| compound | symmetry | theory | remark | energy of mixing from Cs2NaInCl6 and Cs2NaInBr6 in the Fm-3m structure [meV/atom] |
|---|---|---|---|---|
| Br3Cl3Cs2InNa | Fmm2, no. 42 | r2SCAN+D3(BJ) | doubtful: the cell and its end members may not have kept one structure | 5.259 |